compound	symmetry	system	theory	remark	result
quartz (SiO2)	P3_221	C_O–C_Si pair, charge +1, spin 1/2, about C1 symmetry, nucleus: C with 2 O at 1.28 Å and 1 C at 1.45 Å, part of the defect, 1.45 Å from the atom with the most spin	r²SCAN on HSE06 geometries	in a test radical the isotropic part was over 25% off the all-electron value	isotropic ¹³C hyperfine coupling constant -3.86 MHz; ¹³C anisotropic hyperfine parameter b (A∥ = a + 2b) 10.3 MHz
clean Cu(111)	-	reaction SiH2(NEt2)2 → C8H21N2Si* + H* (by C-H scission; SiH2(NEt2)2 = bis(diethylamino)silane), simulation cell cross-section 1.48 nm²	r²SCAN+rVV10	not checked against measurements	energy of the adsorbed products relative to the separated reactants -0.99 eV
clean W(110)	-	reaction Mo(cht)(CO)3 → C10H7MoO3* + H* (by C-H scission; Mo(cht)(CO)3 = tricarbonyl(cycloheptatriene)molybdenum) at a full inhibitor layer of acetylacetone (enol) (bound by Hacac → C5H7O2* + ½ H2; 2.7 per nm²), less one molecule per cell,, simulation cell cross-section 1.48 nm²	r²SCAN+rVV10	-	partial charge of the reacting W atom at the transition state from Bader analysis 0.31 e; partial charge of the reacting C atom at the transition state from Bader analysis -0.40 e; partial charge of the reacting H atom at the transition state from Bader analysis -0.11 e
Hf0.5Zr0.5O2 in the antipolar Pbca phase with Si substituting on 3.12% of cation sites and uncompensated V_O on 1.56% of O sites	-	cell and ions relaxed to zero stress, single Zr16Hf15SiO63 SQS cell	HSE06 on r²SCAN+rVV10 geometries	not checked against measurements	computed band gap Eg (counting any defect levels) 1.84 eV
gas-phase reaction Ta((CH3)3CN)(N(CH3)2)3 → TaH((CH3)3CN)(N(CH3)2)2 + CH3NCH2	-	-	optB88-vdW//PBE0-D3(BJ)	the same calculation in ωB97M-V missed its lab check on main-group barriers; the saddle lies below the separated products	single-step activation enthalpy at 298 K 170.1 kJ/mol
single W-for-Pt substitution in the uppermost atomic plane of Pt(111)	-	-	BEEF-vdW on rescaled rev-vdW-DF2 geometries	the same calculation in rev-vdW-DF2 missed its lab check on pure metals; reference state: run without spin, though it may be magnetic	E_segr from a like site at 4.6 Å depth to this site (negative if exothermic) 1.12 eV
the gas-phase dissociative electron attachment e⁻ + CH2CN → CH2C⁻ + N	-	parent molecule: cyanomethyl radical	PBE0-D3(BJ)//ωB97X-D3(BJ)	not checked against measurements	thermodynamic threshold (T = 0 K) 6.04 eV
rutile TiO2	P4_2/mnm	Zn_Ti, charge 0, atom: O with 1 O at 1.48 Å and 3 Ti at 2.08 to 2.22 Å, 4.3 Å from the defect	r²SCAN ΔSCF	such values missed their lab check	O 1s binding energy shift with respect to the pristine bulk 2.61 eV; initial-state contribution to the O 1s core-level shift relative to the perfect crystal 2.29 eV; final-state contribution to the O 1s core-level shift relative to the perfect crystal 0.32 eV
clean Au(111)	-	ordered monolayer of the thiol C10H5F17S (R-SH → RS* + ½ H2, R = 1H,1H,2H,2H-perfluorodecyl), molecules packed at 2.29 per nm², 1 to a cell	r²SCAN+rVV10 on rev-vdW-DF2 geometries	not checked against measurements; without the metal adatoms that real thiolates bind; without the herringbone reconstruction	energy of reaction per attached molecule starting from the unfunctionalised substrate and the gas (negative if downhill) -1.61 eV
wurtzite BeO	-	Mg_i, growth conditions chosen to minimise the dopant's formation energy, Mg chemical potential 0 eV referenced to the element	r²SCAN with HSE06 band edges	a lower state may be missing; the guest may have taken a host atom's site; not checked against measurements	ΔEf(q = 0) with the Fermi energy at the VBM 9.66 eV
interstitial H near the interface of amorphous HfO2 on amorphous Al2O3	-	0.8 Å into the amorphous Al2O3 from interface 2, bonded to 1 O at charge +1, bonded to 2 Hf at charge -1, Fermi level at the VBM of amorphous HfO2, against H2 molecules	HISS	one site in one model; the H stays a proton, with its electrons on the stack's own atoms; a charge may be bound only by the small cell; not checked against measurements	defect formation energy in charge state 0 2.01 eV
TaI3⁻(g) → TaI2(g) + I⁻(g)	-	-	ωB97M-V//ωB97X-D3(BJ)	not checked against measurements; a ground state's spin is unsure	energy change on dissociation at 0 K 2.41 eV